Formula & System & Theory & Remark & Result \\
\hline
Si(111) surface with each topmost Si atom bonded to one H atom & etch step (*Si)SiI3 + HF(g) → *SiH + SiI3F(g) (HF breaking the last Si-Si back bond), 1.15 nm² surface cell & HSE06-D3(BJ)//r²SCAN+rVV10 & its k-points omit Γ, so the gap may be too wide & computed band gap of the thin slab before the reaction step, including surface states 1.85 eV; energy of the highest occupied state of the initial slab, referenced to vacuum -5.55 eV; E_LUMO (slab, before reaction, vs. vacuum) -3.69 eV; computed energy gap Eg of the thin slab with its surface states at the transition state 1.79 eV; computed band gap Eg of the thin slab after reaction (surface states included, any gas-phase product removed) 1.85 eV; top of the slab's occupied states relative to vacuum at the end of the step, with any evolved gas removed -5.27 eV \\
low-cristobalite SiO₂(101) carrying 4.9 single silanol (≡Si–OH) sites per nm² & etch step (*NH)SiF3 + HF(g) → *NH2 + SiF4(g) (HF breaking the last Si-N back bond), 1.63 nm² surface cell & r²SCAN+rVV10 & the reference surface relaxed to a lower form; the saddle covers only part of the step & computed energy gap Eg of the thin slab with its surface states at the transition state 6.41 eV \\
H-covered Si₀.₅Ge₀.₅(100) surface (2×1, 1 H on each dimer atom) & etch step (*Ge)2(*GeH)SiF + HF(g) + H2O(g) → (*Ge)(*GeH)SiF2 + *GeH + H2O(g) (HF breaking the Si-Ge back bond, with H2O as the proton's relay), Si site, starting coordination 1 F (1.61 Å) + 3 Ge (2.38, 2.39, 2.45 Å), rupture of the 2.39 Å bond, lateral cell area 1.22 nm² & HSE06-D3(BJ)//r²SCAN+rVV10 & its k-points omit Γ, so the gap may be too wide; one random arrangement of the alloy & computed band gap of the thin slab before the reaction step, including surface states 2.03 eV; energy of the highest occupied state of the initial slab, referenced to vacuum -5.44 eV; E_LUMO (slab, before reaction, vs. vacuum) -3.41 eV; computed band gap Eg of the thin slab after reaction (surface states included, any gas-phase product removed) 2.15 eV; top of the slab's occupied states relative to vacuum at the end of the step, with any evolved gas removed -5.62 eV; lowest unoccupied energy level of the slab relative to vacuum after the reaction step and removal of any gaseous product -3.47 eV \\
clean GaN(11-20) & reaction AsH3(g) → AsH2* + H* (dissociative adsorption; AsH2 goes to the Ga atom and H to the N atom) at two bonded surface atoms (bare Ga and bare N), 1.14 nm² cell & r²SCAN+rVV10 & its k-points omit Γ, so the gap may be too wide & computed thin-slab band gap including surface states before the reaction 3.08 eV; computed band gap Eg of the thin slab with surface states at the transition-state geometry 2.44 eV; computed post-reaction bandgap of the thin slab with surface states included and the products still adsorbed 2.45 eV \\
hydroxylated monoclinic HfO2(-111), with 2.3 terminal OH and 2.3 bridging OH per nm² & reaction O-H* + TiF4 → O-TiF3* + HF (first ligand exchange), 1.31 nm² cell & HSE06-D3(BJ)//r²SCAN+rVV10 & - & computed thin-slab band gap including surface states before the reaction 5.93 eV; energy of the slab's highest occupied state with respect to vacuum prior to reaction -7.76 eV; pre-reaction slab LUMO (vs. vacuum) -1.83 eV; computed band gap Eg of the thin slab with surface states at the transition-state geometry 4.81 eV; computed band gap of the thin slab after the reaction step (surface states included, any gas-phase product removed) 5.31 eV; highest occupied orbital energy E_HOMO of the reacted slab (vacuum level at zero, any gaseous product desorbed) -8.37 eV \\
hydroxylated α-Al₂O₃(0001) (15.3 bridging OH nm⁻²) & reaction O-H* + O-Al(iBu)2* → (O)2Al(iBu)* + isobutane (later ligand exchange; following O-H* + Al(iBu)3 → O-Al(iBu)2* + isobutane; the grafted Al is bonded to one O and one OH of the surface), 1.37 nm² supercell & HSE06-D3(BJ)//r²SCAN+rVV10 & - & computed thin-slab band gap including surface states before the reaction 4.54 eV; energy of the slab's highest occupied state with respect to vacuum prior to reaction -5.69 eV; pre-reaction slab LUMO (vs. vacuum) -1.15 eV; computed band gap Eg of the thin slab with surface states at the transition-state geometry 5.18 eV; computed band gap of the thin slab after the reaction step (surface states included, any gas-phase product removed) 4.79 eV; highest occupied orbital energy E_HOMO of the reacted slab (vacuum level at zero, any gaseous product desorbed) -5.66 eV \\
amorphous Si3N4 with 4.3 NH2 and 4.3 NH per nm² & etch step (*N)2(*NH)SiF + HF(g) + H2O(g) → (*N)2SiF2 + *NH2 + H2O(g) (HF breaking the Si-N back bond (to *NH), with H2O as the proton's relay), at the Si that starts bonded to F at 1.61, N at 1.70, N at 1.78 and N at 1.82 Å, whose 1.70 Å bond breaks, 1.16 nm² cell & HSE06-D3(BJ)//r²SCAN+rVV10 & one patch of a glass that a learned potential made; one site of one small amorphous model; the surface is metastable, as it has a lower form & computed band gap of the thin slab before the reaction step, including surface states 4.55 eV; energy of the highest occupied state of the initial slab, referenced to vacuum -5.40 eV; E_LUMO (slab, before reaction, vs. vacuum) -0.85 eV \\
Ge(111), with one H on each top Ge atom & etch step (*Ge)SiBr3 → *GeBr + SiBr2(g) (SiBr2 leaving), 1.25 nm² cell & HSE06-D3(BJ)//r²SCAN+rVV10 & its k-points omit Γ, so the gap may be too wide & computed band gap of the thin slab before the reaction step, including surface states 1.82 eV; energy of the highest occupied state of the initial slab, referenced to vacuum -5.15 eV; E_LUMO (slab, before reaction, vs. vacuum) -3.33 eV; computed band gap Eg of the thin slab after reaction (surface states included, any gas-phase product removed) 1.82 eV; top of the slab's occupied states relative to vacuum at the end of the step, with any evolved gas removed -5.16 eV; lowest unoccupied energy level of the slab relative to vacuum after the reaction step and removal of any gaseous product -3.34 eV \\